Computed values

Task: estimate the DFT (LDA) result for a neutral Zr vacancy (next to 3 C and 3 N) in Zr8C3N4 (space group C2/m) (30-atom cell).
Answer: near-Fermi-level density of states (DOS, window half-width ≈ 0.4 eV) 0.309 states/eV per atom

Task: estimate the DFT-r2SCAN result for substitutional Zn on the Al site (next to 1 Al, 10 Fe and 3 Ga) in Fe₇GaAl₄ (space group P3̄m1, No. 164) (1 out of 12).
Answer: near-Fermi-level density of states (DOS, window half-width ≈ 0.4 eV) 0.531 states/eV per atom, near-E_F spin polarization -38.34 %, total spin moment per cell 50.75 μB and maximum atom-resolved spin moment 2.699 μB

Q: What does r2SCAN+SOC give for a neutral vacancy on the N sublattice (5-fold site) in Hf₃Zr₃TaN₈ (space group R3̄m, No. 166) (supercell of 30 atoms)?
A: The near-Fermi-level density of states (DOS, window half-width ≈ 0.4 eV) is 0.276 states/eV per atom.

Q: What does WC give for a neutral vacancy on the Ti sublattice (site 2 of 2) in Ti₄Pd₅Zn (space group P4/mmm, No. 123) (supercell of 40 atoms)?
A: The near-Fermi-level density of states (DOS, window half-width ≈ 0.4 eV) is 1.008 states/eV per atom.

Task: estimate the vdW-DF2 result for substitutional Au on the Sn site in L12 Pt₃Sn (1 out of 8).
Answer: near-Fermi-level density of states (DOS, window half-width ≈ 0.4 eV) 0.625 states/eV per atom

Q: What does PBEsol+D3 give for B13C2 (space group R-3m)?
A: The near-Fermi-level density of states (DOS, window half-width ≈ 0.4 eV) is 0.218 states/eV per atom.

Task: estimate the MS1 result for Ta₂CuAl₅ (space group P4/mmm, No. 123).
Answer: near-Fermi-level density of states (DOS, window half-width ≈ 0.4 eV) 0.528 states/eV per atom

Task: estimate the TM result for Mg₉In₂Al (space group P4/mmm, No. 123).
Answer: near-Fermi-level density of states (DOS, window half-width ≈ 0.4 eV) 0.407 states/eV per atom

Q: What does r2SCAN+SOC give for Ag substituting for Mg in MgLaSn (space group P63/mmc) (1 in 12)?
A: The near-Fermi-level density of states (DOS, window half-width ≈ 0.4 eV) is 0.505 states/eV per atom.

Q: What does N12 give for Y₆Rh₅Cu (space group Cmmm, No. 65)?
A: The near-Fermi-level density of states (DOS, window half-width ≈ 0.4 eV) is 0.556 states/eV per atom.

Task: estimate the OFR2 result for substitutional Te on the S site in CaAg₂GaS₄ (space group I4̄2m, No. 121) (1 out of 16).
Answer: near-Fermi-level density of states (DOS, window half-width ≈ 0.4 eV) 0.227 states/eV per atom

Q: What does DFT-PBEsol give for LaCu3Ni2 (space group P6/mmm)?
A: The near-Fermi-level density of states (DOS, window half-width ≈ 0.4 eV) is 0.423 states/eV per atom.

Q: What does BEEF-vdW give for BaPtGa (space group P2₁3, No. 198)?
A: The near-Fermi-level density of states (DOS, window half-width ≈ 0.4 eV) is 0.615 states/eV per atom.

Task: estimate the rVV10 result for substitutional I on the S site (next to 3 Nb) in NbMoS₂Se₂ (space group Imm2, No. 44) (25% I doping).
Answer: near-Fermi-level density of states (DOS, window half-width ≈ 0.4 eV) 0.315 states/eV per atom

Q: What does optPBE-vdW give for Pt3AuZn2 (space group P4/mmm)?
A: The near-Fermi-level density of states (DOS, window half-width ≈ 0.4 eV) is 0.338 states/eV per atom.

Task: estimate the vdW-DF3-opt1 result for neutral Pd on the Sn site in PdSn₂ (space group Fm3̄m, No. 225) (supercell of 24 atoms) (remark: doubtful).
Answer: near-Fermi-level density of states (DOS, window half-width ≈ 0.4 eV) 0.453 states/eV per atom

Q: What does WC give for LaLuCu₂O₅ (space group Cm, No. 8)?
A: The near-Fermi-level density of states (DOS, window half-width ≈ 0.4 eV) is 0.242 states/eV per atom.

Task: estimate the r2SCAN+SOC result for Ta17VN9 (space group Cm).
Answer: near-Fermi-level density of states (DOS, window half-width ≈ 0.4 eV) 0.370 states/eV per atom

Q: What does DFT-PBEsol give for substitutional W on the Mo site in HfZr₂MoC₄ (space group R3m, No. 160) (1 out of 4) (remark: doubtful: the cells may differ in a second way, such as a distortion that only some of them made, so their differences needn't come from the stated change)?
A: The near-Fermi-level density of states (DOS, window half-width ≈ 0.4 eV) is 0.263 states/eV per atom.

Q: What does HSE03 give for RuAl₅ (space group I4/mcm, No. 140)?
A: The near-Fermi-level density of states (DOS, window half-width ≈ 0.4 eV) is 0.383 states/eV per atom.

Task: estimate the DFT-r2SCAN result for substitutional Ni on the Cu site (site 2 of 2) in Cu₃AsSe₄ (space group I4̄2m, No. 121) (1 out of 12).
Answer: near-Fermi-level density of states (DOS, window half-width ≈ 0.4 eV) 0.400 states/eV per atom

Task: estimate the DFT-HSE06 result for Y₂Ni₄ZnAs₃ (space group C222, No. 21).
Answer: near-Fermi-level density of states (DOS, window half-width ≈ 0.4 eV) 0.349 states/eV per atom

Task: estimate the DFT-HSE06 result for a neutral B interstitial in Ti₃NbRu₄ (space group P4/mmm, No. 123) (supercell of 32 atoms).
Answer: near-Fermi-level density of states (DOS, window half-width ≈ 0.4 eV) 0.193 states/eV per atom

Task: estimate the optPBE-vdW result for substitutional Cd on the Al site (7-fold site) in LaAl₃Ge₂ (space group P6₃/mmc, No. 194) (1 out of 18).
Answer: near-Fermi-level density of states (DOS, window half-width ≈ 0.4 eV) 0.453 states/eV per atom